Relaxed structures from a DFT study of interstitial O near the interface of SiO2 on Si3N4

They can include metastable forms and reference structures, such as a clean host or a free molecule. Learned potentials proposed many of the starting structures, and made any amorphous part.

A periodic cell (H11N81O76Si97), relaxed in r2SCAN:
265
Lattice="11.3 0 0 0 11.3 0 0.0291 0.0511 25.4063" pbc="T T T"
O 6.358 10.141 0.084
Si 6.86 8.604 0.21
N 1.8 6.475 0.35
Si 3.241 9.756 0.275
O 10.319 10.634 0.344
Si 9.735 3.923 0.451
N 10.71 7.86 0.459
O 11.24 3.425 0.674
O 9.355 5.5 0.682
O 5.046 5.921 0.674
N 4.198 8.383 0.804
N 1.684 9.301 0.826
Si 0.988 2.159 0.975
Si 6.125 4.782 1.011
N 3.832 11.183 1.005
Si 5.59 10.985 1.202
N 8.574 3.034 1.272
Si 3.463 3.796 1.263
N 6.338 1.139 1.435
O 2.468 2.543 1.547
N 5.09 3.517 1.628
Si 10.131 6.645 1.563
N 6.641 7.957 1.804
Si 10.432 11.161 1.93
Si 7.927 1.519 1.995
Si 1.67 6.185 2.007
N 0.384 1.12 2.152
N 0.066 5.628 2.18
N 2.817 4.963 2.315
N 7.161 5.267 2.319
N 8.93 0.325 2.401
Si 5.081 8.489 2.362
Si 1.352 9.26 2.539
Si 5.609 2.185 2.611
N 5.275 10.139 2.726
Si 8.106 3.878 2.753
N 11.07 9.827 2.823
Si 3.818 11.097 2.807
Si 7.407 6.906 2.926
N 9.162 7.124 2.949
N 1.598 7.622 3.096
H 10.358 9.192 3.158
N 7.143 2.569 3.294
N 2.43 10.288 3.433
N 4.354 1.34 3.55
H 3.44 7.399 3.535
Si 11.05 4.701 3.571
N 9.541 3.945 3.715
N 4.418 7.603 3.687
H 9.701 1.255 3.797
Si 0.644 1.786 3.814
N 0.929 3.496 3.767
Si 2.447 4.287 3.833
N 10.434 1.404 4.513
Si 9.651 6.745 4.596
N 6.812 7.335 4.551
N 2.432 5.713 4.717
N 11.18 6.089 4.744
Si 1.37 6.979 4.744
N 1.965 1.201 4.832
Si 3.551 1.902 5.044
N 3.481 3.569 4.984
Si 1.91 10.777 5.041
Si 5.231 7.247 5.147
H 7.419 2.436 5.168
N 8.455 5.555 5.162
Si 9.043 3.995 5.424
N 0.359 10.427 5.65
Si 10.297 0.34 5.777
N 8.041 2.717 5.934
Si 7.76 6.842 5.927
N 9.217 7.811 5.87
Si 3.313 5.022 5.954
N 4.86 5.714 6.034
N 1.884 7.741 6.225
N 3.09 10.18 6.188
N 8.935 10.706 6.279
H 10.86 4.986 6.352
H 5.575 10.711 6.383
N 4.181 1.56 6.645
N 10.21 4.25 6.612
N 5.08 8.317 6.554
Si 3.371 8.57 6.799
Si 9.285 9.111 6.91
Si 4.299 11.16 6.928
N 10.763 0.862 7.309
N 2.28 5.193 7.366
Si 5.785 5.296 7.439
N 6.994 6.579 7.415
Si 0.387 10.647 7.353
Si 7.466 2.508 7.528
N 6.062 3.567 7.645
Si 1.846 6.821 7.743
Si 7.989 10.928 7.743
N 7.694 9.197 7.767
N 6.799 0.89 7.911
Si 6.331 8.167 7.859
N 10.773 9.306 7.944
N 1.65 0.213 8.145
Si 4.675 2.565 8.063
Si 10.265 3.792 8.216
N 0.599 3.16 8.279
N 3.183 7.718 8.33
Si 0.548 1.496 8.414
N 8.93 2.725 8.489
Si 1.963 4.078 8.619
N 4.23 10.854 8.665
N 3.269 3.099 8.87
N 4.897 5.555 8.862
N 0.597 6.975 8.943
Si 5.668 0.385 9.222
N 8.882 11.193 9.19
Si 0.246 8.628 9.296
Si 4.302 7.033 9.449
Si 2.614 10.972 9.428
N 5.622 8.164 9.475
Si 9.409 1.491 9.59
N 10.23 4.867 9.556
H 5.266 4.988 9.616
N 5.1 1.872 9.696
N 1.706 9.559 9.876
N 11.095 1.285 9.98
H 9.343 4.928 10.034
N 1.71 4.842 10.157
Si 0.248 5.751 10.186
N 6.464 10.673 10.307
Si 3.572 2.305 10.404
N 2.427 0.996 10.672
Si 8.053 11.204 10.674
Si 5.867 9.159 10.846
N 10.901 8.705 10.888
N 8.439 1.606 10.987
N 3.859 6.509 11.044
H 8.794 7.065 11.023
Si 2.923 5.032 11.347
Si 0.656 0.875 11.38
Si 1.173 9.226 11.468
N 3.661 3.482 11.709
N 11.161 6.261 11.826
Si 9.972 7.553 11.754
O 7.041 8.755 11.934
N 4.465 9.192 11.921
N 8.704 10.776 12.234
Si 3.757 7.654 12.322
N 0.946 10.688 12.287
N 2.028 8.024 12.413
Si 9.077 1.191 12.495
N 10.778 1.607 12.62
O 2.222 5.414 12.779
O 5.587 4.744 12.94
Si 1.142 6.615 12.928
Si 7.443 9.952 13.001
N 6.088 11.074 13.051
Si 4.508 3.538 13.255
N 9.612 8.162 13.316
Si 4.607 10.257 13.324
H 10.175 8.985 13.514
O 5.395 2.249 13.607
O 3.255 11.129 13.553
O 8.037 1.661 13.68
N 4.649 7.066 13.764
Si 1.69 10.745 13.813
Si 5.993 5.967 13.917
O 7.447 6.748 13.903
Si 6.507 1.163 13.963
Si 0.085 1.874 14.171
O 1.14 3.088 14.259
O 0.828 6.866 14.516
Si 8.414 7.938 14.515
O 0.91 0.562 14.648
O 3.576 3.727 14.623
O 1.49 9.424 14.698
N 7.585 9.448 14.651
N 4.855 9.558 14.912
O 10.221 2.111 15.259
O 6.161 5.162 15.331
Si 4.515 7.931 15.256
Si 2.239 3.27 15.449
O 6.41 0.549 15.484
Si 1.519 8.007 15.457
Si 6.304 10.204 15.62
O 3.044 7.639 15.84
O 9.118 7.734 15.957
O 2.429 1.84 16.262
O 5.619 7.403 16.356
O 1.547 4.337 16.517
Si 6.308 5.964 16.722
O 10.471 5.703 16.787
Si 10.258 1.925 16.856
O 0.806 8.19 16.892
Si 9.298 6.731 17.208
O 6.202 9.974 17.233
O 0.098 0.88 17.29
O 8.8 1.454 17.317
O 7.809 6.071 17.33
Si 1.705 0.836 17.371
Si 0.202 4.628 17.423
O 1.992 10.512 17.492
O 10.618 3.295 17.6
O 5.457 5.122 17.774
Si 1.24 9.189 18.109
O 4.666 2.75 18.364
Si 7.961 1.772 18.643
O 7.253 3.22 18.576
O 9.696 7.42 18.636
Si 5.843 10.733 18.616
O 2.254 1.511 18.743
Si 5.772 3.876 18.733
O 4.395 0.132 18.765
O 6.865 0.643 18.839
O 11.126 9.629 18.782
O 0.518 5.126 18.917
Si 3.816 1.604 19.136
O 2.125 8.327 19.192
Si 10.001 8.739 19.537
O 8.574 9.487 19.719
O 8.958 1.616 19.928
O 6.012 9.711 19.873
O 5.694 4.514 20.206
O 3.854 6.488 20.235
Si 0.683 4.961 20.516
Si 2.526 7.407 20.488
O 3.887 2.075 20.681
O 1.773 3.775 20.689
Si 7.349 9.664 20.776
O 1.319 6.403 20.957
Si 4.812 5.509 21.121
O 10.571 8.591 21.065
Si 8.949 0.723 21.268
O 10.576 4.581 21.312
Si 3.044 3.186 21.502
O 7.633 11.116 21.491
O 10.276 11.192 21.501
O 2.928 8.389 21.72
O 7.269 8.537 21.913
O 3.923 4.463 21.991
O 5.809 6.352 22.058
Si 10.868 9.808 22.13
O 8.198 4.172 22.308
O 1.138 10.163 22.295
O 8.876 1.933 22.443
H 7.968 2.286 22.488
Si 9.832 3.616 22.456
O 2.502 2.396 22.775
O 11.126 2.709 22.865
Si 6.784 7.339 22.889
Si 2.214 9.142 22.951
O 8.1 6.483 23.364
O 10.164 9.433 23.521
Si 1.24 2.919 23.616
O 1.377 4.605 23.713
Si 8.001 4.929 23.754
O 1.269 8.111 23.783
O 3.622 6.553 23.968
O 3.243 9.8 24.021
O 9.497 4.153 24.167
N 6.057 7.81 24.342
Si 2.487 5.495 24.549
O 1.258 1.838 24.83
O 6.913 4.591 24.9
O 3.329 4.24 25.125
Si 4.658 7.188 25.094
Si 9.921 9.262 25.122
O 8.427 8.729 25.249
Si 1.068 7.994 25.386

A periodic cell (H11N81O76Si97), relaxed in r2SCAN:
265
Lattice="11.3 0 0 0 11.3 0 0.0291 0.0511 25.4063" pbc="T T T"
O 6.375 10.106 0.093
Si 6.884 8.569 0.211
Si 9.653 3.86 0.321
Si 3.244 9.742 0.269
O 10.319 10.612 0.347
N 1.815 6.464 0.363
N 10.72 7.831 0.45
O 11.164 3.312 0.472
O 9.385 5.453 0.537
O 4.989 5.93 0.787
N 4.215 8.381 0.799
N 1.688 9.282 0.824
Si 0.978 2.139 0.995
N 3.833 11.162 1.013
Si 6.06 4.791 1.149
Si 5.591 10.959 1.199
N 8.564 3.006 1.261
Si 3.435 3.786 1.346
N 6.314 1.126 1.438
Si 10.12 6.578 1.502
O 2.409 2.571 1.668
N 5.049 3.511 1.747
N 6.652 7.934 1.809
Si 10.413 11.14 1.933
Si 7.911 1.491 1.984
Si 1.642 6.172 2.016
N 0.048 5.559 2.137
N 0.347 1.118 2.163
N 8.905 0.289 2.39
N 2.796 4.978 2.361
N 7.161 5.246 2.388
Si 5.089 8.469 2.362
Si 1.347 9.241 2.537
Si 5.604 2.148 2.648
N 5.282 10.117 2.731
Si 8.112 3.845 2.755
N 11.065 9.812 2.823
Si 3.822 11.068 2.817
Si 7.416 6.893 2.942
N 9.171 7.076 2.912
N 1.571 7.6 3.098
H 10.355 9.157 3.125
N 7.154 2.532 3.296
N 2.425 10.267 3.435
H 3.473 7.295 3.523
N 4.355 1.3 3.582
Si 11.035 4.681 3.563
N 9.533 3.92 3.721
N 4.427 7.577 3.687
H 9.683 1.238 3.805
Si 0.628 1.776 3.829
N 0.909 3.487 3.803
Si 2.423 4.28 3.87
N 10.418 1.384 4.518
Si 9.654 6.731 4.577
N 6.824 7.342 4.563
N 11.18 6.071 4.722
N 1.952 1.185 4.836
N 2.431 5.708 4.75
Si 1.365 6.968 4.753
N 3.466 3.553 5.005
Si 1.904 10.759 5.042
Si 3.539 1.885 5.059
H 7.42 2.422 5.172
N 8.462 5.55 5.161
Si 5.24 7.234 5.154
Si 9.039 3.987 5.429
N 0.354 10.41 5.654
Si 10.291 0.322 5.781
N 8.035 2.712 5.94
Si 7.774 6.838 5.932
N 9.232 7.806 5.854
Si 3.32 5.01 5.974
N 4.872 5.696 6.037
N 1.872 7.735 6.236
N 3.089 10.167 6.189
N 8.93 10.693 6.284
H 10.859 4.972 6.354
H 5.572 10.699 6.389
N 10.204 4.243 6.619
N 5.079 8.3 6.561
N 4.174 1.547 6.659
Si 3.368 8.558 6.803
Si 9.289 9.098 6.906
Si 4.296 11.147 6.935
N 10.762 0.849 7.309
N 2.286 5.186 7.385
Si 5.795 5.283 7.445
N 7.004 6.567 7.418
Si 0.386 10.634 7.356
Si 7.464 2.494 7.534
N 6.061 3.553 7.656
Si 7.988 10.911 7.75
Si 1.843 6.813 7.754
N 7.698 9.179 7.768
N 6.798 0.875 7.918
Si 6.334 8.151 7.865
N 10.771 9.295 7.947
N 1.65 0.202 8.146
Si 4.672 2.554 8.074
Si 10.263 3.782 8.221
N 0.599 3.151 8.28
N 3.182 7.71 8.337
Si 0.547 1.486 8.412
N 8.929 2.712 8.493
Si 1.961 4.068 8.632
N 4.228 10.84 8.672
N 3.27 3.094 8.884
N 4.904 5.548 8.865
N 0.594 6.965 8.953
Si 5.666 0.372 9.228
N 8.88 11.179 9.197
Si 0.241 8.618 9.302
Si 2.612 10.962 9.431
Si 4.303 7.023 9.454
N 5.624 8.153 9.482
Si 9.407 1.477 9.593
N 10.226 4.856 9.562
H 5.268 4.979 9.621
N 5.097 1.858 9.705
N 1.7 9.551 9.879
N 11.093 1.272 9.976
H 9.342 4.903 10.048
N 1.703 4.829 10.17
Si 0.242 5.741 10.195
N 6.463 10.661 10.313
Si 3.571 2.295 10.416
N 2.424 0.987 10.674
Si 8.051 11.193 10.682
N 10.896 8.698 10.894
Si 5.865 9.149 10.854
N 8.437 1.596 10.991
N 3.857 6.498 11.048
H 8.787 7.061 11.034
Si 0.654 0.866 11.375
Si 2.919 5.021 11.356
Si 1.169 9.219 11.472
N 3.659 3.472 11.723
N 11.154 6.254 11.834
Si 9.966 7.549 11.763
O 7.037 8.75 11.947
N 4.462 9.182 11.927
N 8.699 10.769 12.245
Si 3.752 7.645 12.326
N 0.943 10.682 12.288
N 2.024 8.016 12.414
Si 9.074 1.184 12.501
N 10.78 1.603 12.606
O 2.218 5.41 12.787
O 5.588 4.739 12.946
Si 1.137 6.609 12.933
Si 7.434 9.95 13.014
N 6.08 11.071 13.057
Si 4.506 3.537 13.27
N 9.609 8.162 13.325
Si 4.603 10.249 13.331
H 10.172 8.985 13.52
O 5.39 2.248 13.633
O 3.256 11.131 13.55
O 8.029 1.649 13.688
N 4.641 7.056 13.771
Si 1.691 10.749 13.811
Si 5.994 5.965 13.92
O 7.445 6.751 13.906
Si 6.499 1.153 13.979
Si 0.098 1.885 14.147
O 1.155 3.097 14.24
O 0.82 6.868 14.518
Si 8.409 7.942 14.523
O 0.911 0.57 14.641
O 3.576 3.745 14.639
O 1.497 9.427 14.692
N 7.571 9.446 14.665
N 4.842 9.548 14.92
O 10.222 2.143 15.208
O 6.179 5.159 15.332
Si 4.501 7.921 15.262
O 6.389 0.533 15.497
Si 2.231 3.282 15.451
Si 1.508 8.012 15.456
Si 6.285 10.19 15.645
O 3.029 7.633 15.85
O 9.112 7.745 15.967
O 2.426 1.851 16.254
O 5.608 7.392 16.36
O 1.511 4.321 16.534
Si 6.317 5.963 16.721
Si 10.208 1.95 16.802
O 10.496 5.76 16.836
O 0.774 8.222 16.875
O 8.723 1.483 17.175
Si 9.295 6.763 17.232
O 0.071 0.945 17.275
O 7.813 6.082 17.343
O 6.167 9.947 17.261
Si 1.679 0.872 17.368
Si 0.166 4.618 17.441
O 1.949 10.548 17.486
O 10.513 3.33 17.552
O 5.472 5.106 17.764
Si 1.175 9.233 18.089
O 4.685 2.756 18.373
Si 7.963 1.739 18.565
O 7.28 3.215 18.629
Si 5.824 10.73 18.642
O 2.25 1.545 18.734
Si 5.8 3.875 18.734
O 9.671 7.462 18.661
O 11.058 9.692 18.736
O 4.365 0.121 18.777
O 6.812 0.673 18.77
O 0.472 5.022 18.97
Si 3.816 1.609 19.129
O 2.018 8.359 19.194
Si 9.972 8.799 19.544
O 9.05 1.449 19.721
O 8.549 9.527 19.757
O 6.021 9.78 19.952
O 3.744 6.484 20.088
O 5.732 4.592 20.195
Si 2.444 7.411 20.453
Si 0.674 4.911 20.564
O 3.904 2.096 20.666
O 1.743 3.716 20.777
Si 7.371 9.762 20.855
Si 4.747 5.605 21.02
O 1.267 6.379 20.957
O 10.594 8.661 21.05
Si 8.99 0.871 21.229
O 10.597 4.493 21.431
Si 3.093 3.202 21.515
O 7.68 11.235 21.51
O 10.272 11.265 21.565
H 6.784 3.97 21.736
O 2.891 8.354 21.7
O 3.909 4.545 21.912
O 5.643 6.598 21.897
O 7.318 8.607 21.994
O 9.02 2.264 22.069
Si 10.867 9.87 22.135
O 1.15 10.178 22.315
Si 10.09 3.371 22.512
O 6.858 3.772 22.677
O 2.706 2.419 22.848
Si 6.743 7.33 22.829
Si 2.211 9.127 22.943
O 0.034 2.571 23.058
O 7.906 6.188 23.11
O 10.187 9.424 23.52
Si 1.464 2.886 23.737
O 1.459 4.579 23.732
Si 7.622 4.713 23.717
O 1.285 8.084 23.78
O 9.24 4.006 23.933
O 3.671 6.51 24
O 3.253 9.772 24.014
N 6.105 7.723 24.359
Si 2.53 5.481 24.592
O 1.507 1.788 24.925
O 6.866 4.603 25.112
Si 4.685 7.162 25.13
Si 9.934 9.24 25.113
O 3.332 4.204 25.196
O 8.446 8.68 25.226
Si 1.078 7.975 25.381

A periodic cell (H11N81O76Si97), relaxed in r2SCAN:
265
Lattice="11.3 0 0 0 11.3 0 0.0291 0.0511 25.4063" pbc="T T T"
O 6.291 10.112 0.04
N 1.691 6.372 0.219
Si 6.885 8.608 0.201
Si 3.256 9.752 0.234
O 10.473 10.669 0.266
N 10.729 7.899 0.408
O 8.771 6.069 0.486
O 0.413 3.268 0.641
Si 10.333 4.043 0.751
O 5.01 5.929 0.759
N 4.199 8.367 0.756
N 1.709 9.25 0.777
Si 1.292 1.92 0.945
N 3.834 11.164 1.015
Si 6.138 4.838 1.126
Si 5.607 10.991 1.175
N 8.939 3.237 1.323
Si 3.512 3.758 1.275
N 6.394 1.148 1.378
Si 9.873 6.795 1.41
O 2.701 2.389 1.594
N 5.113 3.561 1.743
Si 1.494 6.071 1.846
N 6.633 7.95 1.791
Si 8.025 1.584 1.886
N 10.984 5.392 1.879
Si 10.517 11.147 1.857
N 0.523 1.021 2.133
N 2.654 4.892 2.229
N 9.019 0.378 2.261
Si 5.065 8.468 2.315
N 7.151 5.283 2.466
Si 1.342 9.189 2.47
Si 5.668 2.161 2.592
N 5.296 10.111 2.706
Si 8.178 3.926 2.764
N 11.073 9.793 2.776
Si 3.838 11.045 2.808
N 9.144 7.214 2.938
N 1.438 7.482 2.937
Si 7.39 6.951 2.955
H 10.338 9.152 3.045
N 7.242 2.567 3.175
H 3.623 6.975 3.414
N 2.438 10.183 3.415
N 4.431 1.286 3.562
Si 10.974 4.641 3.553
N 4.408 7.563 3.648
H 9.72 1.222 3.726
N 0.89 3.472 3.716
Si 0.669 1.74 3.771
N 9.514 3.916 3.83
Si 2.407 4.255 3.793
N 10.452 1.361 4.449
N 11.178 6.059 4.58
Si 9.652 6.775 4.554
Si 1.381 6.942 4.643
N 6.823 7.423 4.574
N 2.455 5.695 4.65
N 1.997 1.166 4.769
N 3.458 3.546 4.931
Si 3.579 1.878 5.01
Si 1.906 10.741 5.002
N 8.451 5.616 5.144
Si 5.236 7.258 5.129
H 7.445 2.447 5.171
Si 9.009 4.061 5.485
N 0.357 10.436 5.638
Si 10.301 0.35 5.753
Si 3.318 5.007 5.908
Si 7.779 6.904 5.932
N 9.277 7.826 5.864
N 8.029 2.755 5.952
N 4.865 5.706 5.991
N 1.866 7.721 6.136
N 3.07 10.181 6.18
N 8.934 10.727 6.266
H 10.811 5.081 6.421
H 5.551 10.711 6.391
N 5.059 8.317 6.53
N 4.171 1.568 6.632
N 10.154 4.357 6.68
Si 3.348 8.564 6.752
Si 9.306 9.137 6.897
Si 4.274 11.166 6.93
N 10.768 0.889 7.282
N 2.262 5.188 7.31
Si 0.395 10.676 7.338
Si 5.777 5.312 7.416
N 6.988 6.599 7.4
Si 7.446 2.521 7.541
N 6.044 3.583 7.643
Si 1.815 6.819 7.684
N 7.691 9.206 7.735
Si 7.983 10.941 7.731
Si 6.316 8.184 7.841
N 6.789 0.902 7.902
N 10.783 9.337 7.934
N 1.642 0.242 8.148
Si 4.657 2.576 8.054
N 0.575 3.185 8.273
Si 10.242 3.821 8.256
N 3.143 7.724 8.277
Si 0.532 1.519 8.416
N 8.916 2.739 8.494
Si 1.95 4.096 8.595
N 4.212 10.871 8.663
N 4.868 5.584 8.823
N 3.25 3.11 8.855
N 0.572 6.98 8.898
Si 5.654 0.4 9.214
N 8.874 11.207 9.181
Si 0.251 8.64 9.281
Si 4.269 7.06 9.417
N 5.59 8.191 9.446
Si 2.6 10.992 9.434
Si 9.395 1.502 9.593
N 10.215 4.88 9.599
H 5.234 5.019 9.582
N 5.083 1.888 9.684
N 1.707 9.569 9.87
N 11.08 1.31 9.989
N 1.711 4.875 10.126
H 9.36 4.892 10.136
Si 0.245 5.774 10.178
N 6.456 10.685 10.288
Si 3.554 2.322 10.398
N 2.41 1.015 10.674
Si 8.041 11.217 10.669
Si 5.853 9.174 10.831
N 10.899 8.717 10.867
N 8.424 1.62 10.981
N 3.846 6.533 11.016
H 8.793 7.075 10.999
Si 2.916 5.053 11.327
Si 0.631 0.903 11.406
Si 1.163 9.245 11.463
N 3.639 3.499 11.695
Si 9.966 7.568 11.735
N 11.163 6.284 11.813
O 7.035 8.77 11.908
N 4.457 9.208 11.905
N 8.691 10.796 12.228
Si 3.753 7.671 12.309
N 0.923 10.706 12.287
N 2.023 8.044 12.404
Si 9.053 1.214 12.498
N 10.749 1.631 12.667
O 2.214 5.431 12.758
O 5.552 4.745 12.944
Si 1.138 6.635 12.922
Si 7.432 9.96 12.989
N 6.078 11.089 13.032
Si 4.464 3.547 13.261
N 9.601 8.176 13.29
Si 4.601 10.268 13.316
H 10.167 8.993 13.501
O 3.242 11.131 13.537
O 5.345 2.251 13.611
O 8 1.704 13.657
N 4.649 7.082 13.743
Si 1.677 10.761 13.815
Si 5.982 5.97 13.911
O 7.44 6.748 13.881
Si 6.481 1.18 13.951
Si 11.313 1.874 14.257
O 0.999 3.145 14.411
O 0.824 6.879 14.506
Si 8.41 7.938 14.496
O 0.925 0.592 14.649
O 3.501 3.735 14.603
N 7.582 9.449 14.631
O 1.465 9.436 14.689
N 4.86 9.572 14.899
Si 4.522 7.944 15.241
O 6.151 5.171 15.326
O 10.135 1.977 15.367
O 6.417 0.56 15.465
Si 2.199 3.307 15.509
Si 1.518 8.018 15.451
Si 6.313 10.216 15.609
O 3.047 7.651 15.81
O 9.143 7.722 15.919
O 2.434 1.864 16.276
O 5.622 7.41 16.339
O 1.605 4.394 16.619
Si 6.316 5.973 16.719
O 10.49 5.697 16.799
O 0.832 8.19 16.895
Si 10.277 1.89 16.983
Si 9.318 6.74 17.192
O 6.238 9.987 17.21
O 0.145 0.852 17.332
O 7.824 6.088 17.306
Si 1.745 0.832 17.383
Si 0.226 4.662 17.493
O 2.045 10.51 17.456
O 10.704 3.292 17.621
O 8.922 1.421 17.673
O 5.483 5.134 17.783
Si 1.292 9.2 18.098
O 4.685 2.745 18.302
O 7.255 3.212 18.603
O 9.73 7.443 18.601
Si 5.867 10.702 18.617
O 4.418 0.112 18.737
Si 5.781 3.867 18.726
O 2.295 1.497 18.754
O 11.181 9.631 18.778
O 6.863 0.613 18.911
Si 7.949 1.778 18.904
O 0.428 5.193 19.009
Si 3.867 1.595 19.102
O 2.244 8.362 19.146
Si 10.011 8.767 19.508
O 8.559 9.456 19.665
O 5.992 9.588 19.792
O 5.67 4.478 20.206
O 3.997 6.572 20.321
O 8.658 1.75 20.362
Si 2.673 7.514 20.479
O 3.953 2.104 20.631
O 1.816 3.833 20.634
Si 0.795 5.089 20.581
Si 7.319 9.54 20.725
O 1.483 6.506 20.954
O 10.572 8.636 21.038
Si 4.857 5.472 21.175
Si 3.057 3.172 21.444
O 7.469 10.921 21.533
Si 8.658 0.721 21.639
O 10.837 4.872 21.644
O 10.072 11.218 21.589
O 2.983 8.56 21.681
O 7.267 8.338 21.791
O 3.906 4.439 22.006
Si 10.79 9.872 22.101
O 5.884 6.176 22.175
O 1.068 10.239 22.288
O 2.447 2.264 22.611
Si 6.877 7.222 22.894
Si 2.196 9.251 22.903
O 8.431 1.462 23.036
Si 10.261 4.105 22.962
H 8.253 2.417 23.079
O 11.084 2.724 23.139
O 8.642 4.102 23.118
O 8.238 6.515 23.408
O 10.138 9.377 23.486
Si 1.338 2.755 23.644
O 1.524 4.457 23.658
O 1.317 8.139 23.713
O 3.671 6.509 23.981
O 3.224 9.883 23.995
Si 8.376 5.258 24.444
N 6.137 7.746 24.35
Si 2.561 5.41 24.501
O 10.229 4.779 24.599
O 1.54 1.605 24.792
O 3.403 4.178 25.134
O 6.994 4.64 25.117
Si 4.714 7.159 25.089
Si 9.958 9.323 25.078
Si 1.078 7.974 25.297
O 8.461 8.9 25.381
